Simulation summary

With r2SCAN+rVV10, we obtain for tetragonal (P42/nmc) ZrO2 with Nd on 6.25% of the cation sites and compensating vacancies on 1.56% of the O sites (clamped to the polar phase's (001) plane at 0% biaxial strain, in its own lowest orientation, one quasi-random Zr30Nd2O63 cell) an average dynamical charge of Nd, Born (transverse) of 4.14 e, an average dynamical charge of Zr, Born (transverse) of 5.39 e and an average dynamical charge of O, Born (transverse) of -2.70 e.